DFT results

Crystal; Space group; System; Functional; Remark; Result
RuCo; R-3m, No. 166; -; DFT-PBEsol; -; "D(E) averaged from about 0.4 eV below to about 0.4 eV above E_F 1.374 states/eV per atom; DOS spin polarization near E_F -10.83 %; maximum atom-resolved spin moment 1.504 μB"
manganese aluminum; P4/mmm, No. 123; Ga dopant on an Al site (Ga_Al), 10% Ga-doped; PBEsol+DMFT; -; "maximum dynamically screened moment of a d shell in the paramagnetic state 2.291 μB; largest instantaneous d-shell magnetic moment 2.780 μB"
Sr2ZnNAs(010); P21/m, No. 11; t_film = 8.0 Å; PET-MAD-S 1.6 (machine-learned potential); -; surface formation energy 1.01 J m⁻²
MnSeTe; P3m1, No. 156; -; r²SCAN+rVV10; -; "D(E) averaged from about 0.2 eV below to about 0.2 eV above E_F 0.366 states/eV per atom; average Fermi velocity 5.181 10⁵ m/s; DOS spin polarization near E_F 63.70 %; maximum atom-resolved spin moment 3.587 μB"
InGa5Sb6; P1, No. 1; Zn dopant on an In site (Zn_In), site fraction 1/4; DFT (LDA); doubtful: it includes the strain energy of another functional's geometry; substitution energy E_sub 0.10 eV
NbPdSi; Pnma, No. 62; vanadium dopant on a Nb site, 12.5% V-doped; DFT-r2SCAN; -; "unit cell dimension a 6.439 Å; b-axis length 3.739 Å; unit-cell edge length c 7.437 Å; average distance from the impurity site to the 13 nearest atoms 2.866 Å; volume change per atom -0.946 %"
Ca4HfPtO8; P2/m, No. 10; -; DFT-r2SCAN; -; Debye temperature (elastic) 479.4 K
Ga2AlPAs2(010); Imm2, No. 44; t_film = 17.8 Å; MS2; doubtful: it includes the strain energy of another functional's geometry; surface formation energy 0.71 J m⁻²
Ge8SSe7; Cm, No. 8; Sb dopant on a Se site (Sb_Se) (site 1 of 5), site fraction 1/14; SCAN+rVV10; doubtful: it includes the strain energy of another functional's geometry; substitution energy E_sub 1.65 eV
chalcopyrite copper indium telluride; -; Mn dopant on an In site (Mn_In), 10% Mn-doped; DFT-r2SCAN; -; "unit cell dimension a 6.217 Å; unit-cell edge length c 12.44 Å; average distance from the impurity site to the 4 nearest atoms 2.725 Å; volume change per atom -0.918 %"
FeIr2Rh; Pmm2, No. 25; neutral Rh monovacancy (V_Rh), 32-atom supercell, elemental reference states; PET-OMat-S (machine-learned potential); not the ground state; energy of formation 2.13 eV
InAl5As5Sb; Cm, No. 8; neutral As monovacancy (V_As) (site 2 of 5), 36-site supercell; DFT-PBEsol; doubtful; calculated maximum gap around the Fermi energy 0.309 eV
Ag2AuVS4; I-42m; (100) surface, 11.1 Å film; MACE-MPA-0 (machine-learned potential); -; surface formation energy 0.12 J m⁻²
Ta4NbGe3(001); I4/mcm, No. 140; t_film = 11.4 Å; DFT-PBEsol; -; surface formation energy 2.07 J m⁻²
Hf3Ge2(101); P4/mbm, No. 127; t_film = 6.5 Å; DFT-HSE06; -; vacuum work function 3.77 eV
U2Pd2In; P4/mbm; (100) surface, 3.7 Å film; SOGGA; -; total magnetic moment per atom 0.99 μB per atom
Ni3Sn2(10-11); R-3m, No. 166; t_film = 13.2 Å; r²SCAN+rVV10; doubtful: it includes the strain energy of another functional's geometry; surface formation energy 1.47 J m⁻²
NbPd6Cu; P4/mmm, No. 123; -; N12; -; D(E) averaged from about 0.4 eV below to about 0.4 eV above E_F 0.746 states/eV per atom
Cu2In2Sb(110); C2/m, No. 12; t_film = 10.5 Å; BEEF-vdW; -; vacuum work function 4.50 eV
Nb2WMo8(001); C2/m, No. 12; t_film = 13.6 Å; DFT-HSE06; -; vacuum work function 3.56 eV
HfTi2Al2; -; (100)-oriented film, ~7 Å thick, indexed on the ordered crystal's axes, outermost Al replaced by Ga; DFT-HSE06; -; D(E) averaged from about 0.2 eV below to about 0.2 eV above E_F 0.653 states/eV per atom
Nb4CrN5; I4/m; -; HSE12s; -; calculated band gap 0.00 eV
ZrTaN3; Pnma; (100) surface, 5.7 Å film; DFT-r2SCAN; -; surface formation energy 1.20 J m⁻²
WCo2Pt(100); I-4m2, No. 119; t_film = 5.5 Å; DFT-r2SCAN; -; "D(E) averaged from about 0.2 eV below to about 0.2 eV above E_F 0.797 states/eV per atom; DOS spin polarization near E_F -20.68 %; maximum atom-resolved spin moment 1.959 μB"